| Compound | Symmetry | Method | r2SCAN E_g w/o SOC [eV] |
|---|---|---|---|
| Ba₂PdH₆ | #64 | DFT (r2SCAN) | 1.81 |
| C₁₁H₁₈N₂O₃S₂ | #2 | DFT (r2SCAN) | 3.28 |
| Hf₃Ni₄Bi₄ | #121 | DFT (r2SCAN) | 0.52 |
| Ba2Ag2AsP | P-6m2 | DFT (r2SCAN) | 0.48 |
| Rb4H2BrCl | P2/m | DFT (r2SCAN) | 3.82 |
| In₂Zr₃OF₁₂ | #166 | DFT (r2SCAN) | 3.42 |
| SrCaAsI | R3m | DFT (r2SCAN) | 1.80 |
| Ba₆Y₂Ga₄O₁₅ | #13 | DFT (r2SCAN) | 4.35 |